Computed values

According to r²SCAN with spin–orbit coupling, electrons in InTe2Se in P21/m (remark: The undoped crystal's own electrons and holes change the coefficient by 10 μV/K or more up to 10²¹ per cm³ at 300 K, up to 10²¹ at 600 K and up to 10²¹ at 900 K, and the second set's often at heavier doping and lower temperature too. Those values, of which some even have their sign reversed, hang on the overlap, and on giving electrons and holes the same relaxation time. r2SCAN can close a real gap) has a maximum power factor divided by relaxation time at 900 K of 0.035 ×10¹⁰ W/(m K² s).

According to HSE06 with spin–orbit coupling, p-type carriers in Y4C7 in P2_1/c has a maximum power factor divided by relaxation time at 300 K of 5.9 ×10¹⁰ W/(m K² s), a maximum power factor divided by relaxation time at 600 K of 18 ×10¹⁰ W/(m K² s) and a maximum power factor divided by relaxation time at 900 K of 31 ×10¹⁰ W/(m K² s).

According to HSE06 with spin–orbit coupling, conduction electrons in MoWSe4 in P-3m1 has a maximum power factor divided by relaxation time at 300 K of 17 ×10¹⁰ W/(m K² s), a maximum power factor divided by relaxation time at 600 K of 39 ×10¹⁰ W/(m K² s) and a maximum power factor divided by relaxation time at 900 K of 60 ×10¹⁰ W/(m K² s).

At the r²SCAN with spin–orbit coupling level, p-type carriers in WS2 in P-6m2 (remark: The undoped crystal's own electrons and holes change the coefficient by 10 μV/K or more up to 10¹⁸ per cm³ at 900 K, and the second set's often at heavier doping and lower temperature too. Those values hang on the gap, and on giving electrons and holes the same relaxation time. r2SCAN usually makes a gap too narrow. HSE06 gives these bands a gap of 1.59 eV) shows a (PF/τ)_max (300 K, abs(S) ≥ 100 μV/K) of 2.9 ×10¹⁰ W/(m K² s), a (PF/τ)_max (600 K, abs(S) ≥ 100 μV/K) of 8.7 ×10¹⁰ W/(m K² s) and a (PF/τ)_max (900 K, abs(S) ≥ 100 μV/K) of 27 ×10¹⁰ W/(m K² s).

According to HSE06 with spin–orbit coupling, p-type carriers in C12H10Br4Hg2N4 in P-1 has a maximum power factor divided by relaxation time at 300 K of 6.6 ×10¹⁰ W/(m K² s), a maximum power factor divided by relaxation time at 600 K of 11 ×10¹⁰ W/(m K² s) and a maximum power factor divided by relaxation time at 900 K of 13 ×10¹⁰ W/(m K² s).

At the r²SCAN with spin–orbit coupling level, p-type carriers in LaHO in P4/nmm shows a maximum power factor divided by relaxation time at 600 K of 8.3 ×10¹⁰ W/(m K² s) and a maximum power factor divided by relaxation time at 900 K of 11 ×10¹⁰ W/(m K² s).

According to HSE06 with spin–orbit coupling, conduction electrons in scheelite NbLaO4 has a maximum power factor divided by relaxation time at 300 K of 21 ×10¹⁰ W/(m K² s), a maximum power factor divided by relaxation time at 600 K of 38 ×10¹⁰ W/(m K² s) and a maximum power factor divided by relaxation time at 900 K of 41 ×10¹⁰ W/(m K² s).

According to HSE06 with spin–orbit coupling, holes in ZnIn4P4S in R3m has a (PF/τ)_max (300 K, abs(S) ≥ 100 μV/K) of 5.2 ×10¹⁰ W/(m K² s) and a (PF/τ)_max (900 K, abs(S) ≥ 100 μV/K) of 20 ×10¹⁰ W/(m K² s).

According to HSE06 with spin–orbit coupling, p-type carriers in C14H18CdO12S2 in P-1 (remark: The holes are so heavy that they may hop rather than move in bands, which the calculation assumes) has a maximum power factor divided by relaxation time at 300 K of 6.2 ×10¹⁰ W/(m K² s).

According to r²SCAN with spin–orbit coupling, p-type carriers in AuCoS2 in P6_3/mmc (remark: The undoped crystal's own electrons and holes change the coefficient by 10 μV/K or more up to 10¹⁹ per cm³ at 600 K and up to 10²⁰ at 900 K, and the second set's often at heavier doping and lower temperature too. Those values, of which some even have their sign reversed, hang on the gap, and on giving electrons and holes the same relaxation time. r2SCAN usually makes a gap too narrow. HSE06 gives these bands a gap of 1.17 eV) has a maximum power factor divided by relaxation time at 900 K of 33 ×10¹⁰ W/(m K² s).

According to HSE06 with spin–orbit coupling, conduction electrons in 57R-SiC has a maximum power factor divided by relaxation time at 600 K of 28 ×10¹⁰ W/(m K² s) and a maximum power factor divided by relaxation time at 900 K of 51 ×10¹⁰ W/(m K² s).

According to HSE06 with spin–orbit coupling, p-type carriers in Y2Te4O11 in C2/c has a maximum power factor divided by relaxation time at 600 K of 12 ×10¹⁰ W/(m K² s).

At the r²SCAN with spin–orbit coupling level, conduction electrons in NiZr2As2 in P6_3/mmc (remark: The undoped crystal's own electrons and holes change the coefficient by 10 μV/K or more up to 10²¹ per cm³ at 300 K, up to 10²¹ at 600 K and up to 10²¹ at 900 K, and the second set's often at heavier doping and lower temperature too. Those values hang on the overlap, and on giving electrons and holes the same relaxation time. r2SCAN can close a real gap. HSE06 gives these bands no gap) shows a maximum power factor divided by relaxation time at 300 K of 6.5 ×10¹⁰ W/(m K² s).

According to HSE06 with spin–orbit coupling, conduction electrons in Nb2Sr4O9 in P6_3/m has a maximum power factor divided by relaxation time at 900 K of 8.6 ×10¹⁰ W/(m K² s).

At the r²SCAN with spin–orbit coupling level, conduction electrons in CaSb2Te4 in R-3m (remark: The undoped crystal's own electrons and holes change the coefficient by 10 μV/K or more up to 10¹⁸ per cm³ at 600 K and up to 10¹⁹ at 900 K, and the second set's often at heavier doping and lower temperature too. Those values hang on the gap, and on giving electrons and holes the same relaxation time. r2SCAN usually makes a gap too narrow. HSE06 gives these bands a gap of 0.53 eV) shows a (PF/τ)_max (600 K, abs(S) ≥ 100 μV/K) of 7.6 ×10¹⁰ W/(m K² s) and a (PF/τ)_max (900 K, abs(S) ≥ 100 μV/K) of 21 ×10¹⁰ W/(m K² s).

At the r²SCAN with spin–orbit coupling level, p-type carriers in CuTlPS3 in P2_1/c (remark: The holes are so heavy that they may hop rather than move in bands, which the calculation assumes) shows a maximum power factor divided by relaxation time at 300 K of 8.3 ×10¹⁰ W/(m K² s), a maximum power factor divided by relaxation time at 600 K of 8.2 ×10¹⁰ W/(m K² s) and a maximum power factor divided by relaxation time at 900 K of 9.0 ×10¹⁰ W/(m K² s).